Simulation summary

At the RPBE//rev-vdW-DF2 level, C2H2 on the Al/Co-terminated (110) surface of CoAl (remark: the same calculation in rev-vdW-DF2 missed its lab check on binding energies) shows a harmonic free energy of adsorption at 10 Pa and 200 °C of -1.05 eV, a harmonic free energy of adsorption at 10 Pa and 300 °C of -0.79 eV and a harmonic free energy of adsorption at 10 Pa and 400 °C of -0.54 eV. According to r²SCAN+rVV10//rev-vdW-DF2, Ni(iPr-dad)2 adsorbed on Ni/Si-terminated NiSi(111) (iPr-dad: 1,4-diisopropyl-1,4-diazabutadiene) (remark: the same calculation in rev-vdW-DF2 missed its lab check on binding energies) has a harmonic free energy of adsorption at 10 Pa and 200 °C of -0.45 eV, a harmonic free energy of adsorption at 10 Pa and 300 °C of -0.11 eV and a harmonic free energy of adsorption at 10 Pa and 400 °C of 0.22 eV. At the RPBE//rev-vdW-DF2 level, O2 on Si-terminated C54-TiSi2(111) (remark: the same calculation in rev-vdW-DF2 missed its lab check on binding energies; some starts fell apart, so it may be short-lived) shows a harmonic free energy of adsorption at 10 Pa and 200 °C of -0.62 eV, a harmonic free energy of adsorption at 10 Pa and 300 °C of -0.38 eV and a harmonic free energy of adsorption at 10 Pa and 400 °C of -0.14 eV. At the r²SCAN+rVV10//rev-vdW-DF2 level, MoOI2 adsorbed on Mo(321) (remark: the same calculation in rev-vdW-DF2 missed its lab check on binding energies; a bond is so stretched that an adsorbate may be little more than its pieces; some starts fell apart, so it may be short-lived) shows a harmonic free energy of adsorption at 10 Pa and 200 °C of -6.33 eV, a harmonic free energy of adsorption at 10 Pa and 300 °C of -6.03 eV and a harmonic free energy of adsorption at 10 Pa and 400 °C of -5.73 eV. At the optB88-vdW//rev-vdW-DF2 level, cyclo[CH(SiCl3)CHCHCHCH]* on Si-terminated TaSi2(10-12) (remark: the same calculation in rev-vdW-DF2 missed its lab check on binding energies) shows a harmonic free energy of adsorption at 10 Pa and 200 °C of 0.23 eV, a harmonic free energy of adsorption at 10 Pa and 300 °C of 0.54 eV and a harmonic free energy of adsorption at 10 Pa and 400 °C of 0.85 eV. According to optB88-vdW//rev-vdW-DF2, Al(CH3CH(CH2)CH3)I2 on the Al-terminated Al3Ti(110) surface (remark: the same calculation in rev-vdW-DF2 missed its lab check on binding energies; an adsorbate has partly split; some starts fell apart, so it may be short-lived) has a harmonic free energy of adsorption at 10 Pa and 200 °C of -0.74 eV, a harmonic free energy of adsorption at 10 Pa and 300 °C of -0.46 eV and a harmonic free energy of adsorption at 10 Pa and 400 °C of -0.17 eV. According to RPBE//rev-vdW-DF2, Cl atom adsorbed on the Ir(111) surface (remark: the same calculation in rev-vdW-DF2 missed its lab check on binding energies) has a harmonic free energy of adsorption at 10 Pa and 200 °C of -1.56 eV, a harmonic free energy of adsorption at 10 Pa and 300 °C of -1.35 eV and a harmonic free energy of adsorption at 10 Pa and 400 °C of -1.15 eV. At the r²SCAN+rVV10//rev-vdW-DF2 level, adsorbed Al(CH3)Cl2 on Al-terminated RuAl(100) (remark: the same calculation in rev-vdW-DF2 missed its lab check on binding energies) shows a harmonic free energy of adsorption at 10 Pa and 200 °C of -0.94 eV, a harmonic free energy of adsorption at 10 Pa and 300 °C of -0.66 eV and a harmonic free energy of adsorption at 10 Pa and 400 °C of -0.39 eV. At the RPBE//rev-vdW-DF2 level, adsorbed MoF4 on Si-terminated Mo3Si(110) (remark: the same calculation in rev-vdW-DF2 missed its lab check on binding energies; a bond is so stretched that an adsorbate may be little more than its pieces) shows a harmonic free energy of adsorption at 10 Pa and 200 °C of -0.57 eV, a harmonic free energy of adsorption at 10 Pa and 300 °C of -0.27 eV and a harmonic free energy of adsorption at 10 Pa and 400 °C of 0.03 eV. According to rev-vdW-DF2, Al(C2H5)2(dmap) adsorbed on Al/Ni-terminated NiAl(110) (dmap: 1-dimethylamino-2-propoxide) (remark: this method missed its lab check on binding energies) has a harmonic free energy of adsorption at 10 Pa and 200 °C of -0.21 eV, a harmonic free energy of adsorption at 10 Pa and 300 °C of 0.09 eV and a harmonic free energy of adsorption at 10 Pa and 400 °C of 0.40 eV. At the rev-vdW-DF2 level, a cyclo[CH2CH2CH2CH2CH2] adsorbate on IrSi(011) with Si termination (axes b < a < c) (remark: this method missed its lab check on binding energies) shows a harmonic free energy of adsorption at 10 Pa and 200 °C of 0.66 eV, a harmonic free energy of adsorption at 10 Pa and 300 °C of 0.90 eV and a harmonic free energy of adsorption at 10 Pa and 400 °C of 1.13 eV. According to optB88-vdW//rev-vdW-DF2, Ru(chd)(CO)3 adsorbed on Ru(0001) (chd: 1,3-cyclohexadiene) (remark: the same calculation in rev-vdW-DF2 missed its lab check on binding energies) has a harmonic free energy of adsorption at 10 Pa and 200 °C of -1.85 eV, a harmonic free energy of adsorption at 10 Pa and 300 °C of -1.51 eV and a harmonic free energy of adsorption at 10 Pa and 400 °C of -1.17 eV. At the rev-vdW-DF2 level, CH2CHCCH on the Co/Si-terminated (110) surface of CoSi2 (remark: this method missed its lab check on binding energies) shows a harmonic free energy of adsorption at 10 Pa and 200 °C of -1.30 eV, a harmonic free energy of adsorption at 10 Pa and 300 °C of -0.99 eV and a harmonic free energy of adsorption at 10 Pa and 400 °C of -0.69 eV. At the optB88-vdW//rev-vdW-DF2 level, Cu(hfac)(cod) adsorbed on Al-terminated θ-CuAl2(001) (cod: 1,5-cyclooctadiene, hfac: hexafluoroacetylacetonate) (remark: the same calculation in rev-vdW-DF2 missed its lab check on binding energies; a bond is so stretched that an adsorbate may be little more than its pieces; some starts fell apart, so it may be short-lived) shows a harmonic free energy of adsorption at 10 Pa and 200 °C of -1.94 eV, a harmonic free energy of adsorption at 10 Pa and 300 °C of -1.62 eV and a harmonic free energy of adsorption at 10 Pa and 400 °C of -1.31 eV. According to optB88-vdW//rev-vdW-DF2, the PF3/Rh(111) adsorption system (remark: the same calculation in rev-vdW-DF2 missed its lab check on binding energies) has a harmonic free energy of adsorption at 10 Pa and 200 °C of -0.53 eV, a harmonic free energy of adsorption at 10 Pa and 300 °C of -0.28 eV and a harmonic free energy of adsorption at 10 Pa and 400 °C of -0.04 eV. According to RPBE//rev-vdW-DF2, Ni(CH2CHCH2)2 on Ni-terminated δ-Ni2Si(100), axes b < a < c (remark: the same calculation in rev-vdW-DF2 missed its lab check on binding energies) has a harmonic free energy of adsorption at 10 Pa and 200 °C of 0.19 eV, a harmonic free energy of adsorption at 10 Pa and 300 °C of 0.47 eV and a harmonic free energy of adsorption at 10 Pa and 400 °C of 0.76 eV. At the optB88-vdW//rev-vdW-DF2 level, the C2H2 adsorbate on the Si termination of HfSi(210) (axis convention b < c < a) (remark: the same calculation in rev-vdW-DF2 missed its lab check on binding energies) shows a harmonic free energy of adsorption at 10 Pa and 200 °C of -1.02 eV, a harmonic free energy of adsorption at 10 Pa and 300 °C of -0.76 eV and a harmonic free energy of adsorption at 10 Pa and 400 °C of -0.50 eV. According to rev-vdW-DF2, cyclo[C(CHCH3)CHCHCHCH]* on Si-terminated NiSi2(111) (remark: this method missed its lab check on binding energies) has a harmonic free energy of adsorption at 10 Pa and 200 °C of -0.74 eV, a harmonic free energy of adsorption at 10 Pa and 300 °C of -0.44 eV and a harmonic free energy of adsorption at 10 Pa and 400 °C of -0.14 eV. At the rev-vdW-DF2 level, NHNH on the Hf/N-terminated (100) surface of HfN (remark: this method missed its lab check on binding energies; the program warned about an electronic state) shows a harmonic free energy of adsorption at 10 Pa and 200 °C of -1.82 eV, a harmonic free energy of adsorption at 10 Pa and 300 °C of -1.56 eV and a harmonic free energy of adsorption at 10 Pa and 400 °C of -1.32 eV. According to r²SCAN+rVV10//rev-vdW-DF2, CH3NHCHCH2 adsorbed on Co(0001) (remark: the same calculation in rev-vdW-DF2 missed its lab check on binding energies) has a harmonic free energy of adsorption at 10 Pa and 200 °C of -0.25 eV, a harmonic free energy of adsorption at 10 Pa and 300 °C of 0.04 eV and a harmonic free energy of adsorption at 10 Pa and 400 °C of 0.32 eV. According to rev-vdW-DF2, Pt(CH3)2(CO)2* on Si-terminated PtSi(011) (setting with b < a < c) (remark: this method missed its lab check on binding energies) has a harmonic free energy of adsorption at 10 Pa and 200 °C of 0.03 eV, a harmonic free energy of adsorption at 10 Pa and 300 °C of 0.31 eV and a harmonic free energy of adsorption at 10 Pa and 400 °C of 0.59 eV. At the optB88-vdW//rev-vdW-DF2 level, the N2O/Cu(111) adsorption system (remark: the same calculation in rev-vdW-DF2 missed its lab check on binding energies) shows a harmonic free energy of adsorption at 10 Pa and 200 °C of 0.77 eV, a harmonic free energy of adsorption at 10 Pa and 300 °C of 0.96 eV and a harmonic free energy of adsorption at 10 Pa and 400 °C of 1.15 eV. According to rev-vdW-DF2, C2H6 adsorbed on Si/Ti-terminated Ti5Si3(0001) (remark: this method missed its lab check on binding energies; the program warned about an electronic state) has a harmonic free energy of adsorption at 10 Pa and 200 °C of 0.68 eV, a harmonic free energy of adsorption at 10 Pa and 300 °C of 0.89 eV and a harmonic free energy of adsorption at 10 Pa and 400 °C of 1.10 eV. At the r²SCAN+rVV10//rev-vdW-DF2 level, TiF4 adsorbed on Al-terminated γ-TiAl(110) (remark: the same calculation in rev-vdW-DF2 missed its lab check on binding energies; the slab's lower magnetic state isn't used) shows a harmonic free energy of adsorption at 10 Pa and 200 °C of -1.53 eV, a harmonic free energy of adsorption at 10 Pa and 300 °C of -1.26 eV and a harmonic free energy of adsorption at 10 Pa and 400 °C of -0.99 eV. According to optB88-vdW//rev-vdW-DF2, H2O on the Co/Si-terminated (100) surface of CoSi (remark: the same calculation in rev-vdW-DF2 missed its lab check on binding energies) has a harmonic free energy of adsorption at 10 Pa and 200 °C of 0.45 eV, a harmonic free energy of adsorption at 10 Pa and 300 °C of 0.67 eV and a harmonic free energy of adsorption at 10 Pa and 400 °C of 0.88 eV. At the RPBE//rev-vdW-DF2 level, NO on the Al/Ir-terminated (110) surface of IrAl (remark: the same calculation in rev-vdW-DF2 missed its lab check on binding energies) shows a harmonic free energy of adsorption at 10 Pa and 200 °C of -0.38 eV, a harmonic free energy of adsorption at 10 Pa and 300 °C of -0.14 eV and a harmonic free energy of adsorption at 10 Pa and 400 °C of 0.09 eV. At the rev-vdW-DF2 level, WBr4 on Si-terminated tetragonal WSi2(112) (remark: this method missed its lab check on binding energies; the surface itself rearranges) shows a harmonic free energy of adsorption at 10 Pa and 200 °C of -1.81 eV, a harmonic free energy of adsorption at 10 Pa and 300 °C of -1.52 eV and a harmonic free energy of adsorption at 10 Pa and 400 °C of -1.24 eV. At the r²SCAN+rVV10//rev-vdW-DF2 level, adsorbed SiH3OCH3 on Si-terminated NbSi2(10-12) (remark: the same calculation in rev-vdW-DF2 missed its lab check on binding energies; some starts fell apart, so it may be short-lived) shows a harmonic free energy of adsorption at 10 Pa and 200 °C of 0.09 eV, a harmonic free energy of adsorption at 10 Pa and 300 °C of 0.38 eV and a harmonic free energy of adsorption at 10 Pa and 400 °C of 0.66 eV. According to RPBE//rev-vdW-DF2, the AlH2Cl/W(110) adsorption system (remark: the same calculation in rev-vdW-DF2 missed its lab check on binding energies; some starts fell apart, so it may be short-lived) has a harmonic free energy of adsorption at 10 Pa and 200 °C of -1.64 eV, a harmonic free energy of adsorption at 10 Pa and 300 °C of -1.39 eV and a harmonic free energy of adsorption at 10 Pa and 400 °C of -1.14 eV. According to rev-vdW-DF2, adsorbed H2O on the Ru/Si-terminated (110) surface of CsCl-type RuSi (remark: this method missed its lab check on binding energies) has a harmonic free energy of adsorption at 10 Pa and 200 °C of 0.61 eV, a harmonic free energy of adsorption at 10 Pa and 300 °C of 0.82 eV and a harmonic free energy of adsorption at 10 Pa and 400 °C of 1.02 eV. According to rev-vdW-DF2, surface-bound SiF2I2 on (10-11)-oriented hexagonal MoSi2 with silicon termination (remark: this method missed its lab check on binding energies) has a harmonic free energy of adsorption at 10 Pa and 200 °C of 0.77 eV, a harmonic free energy of adsorption at 10 Pa and 300 °C of 1.03 eV and a harmonic free energy of adsorption at 10 Pa and 400 °C of 1.28 eV.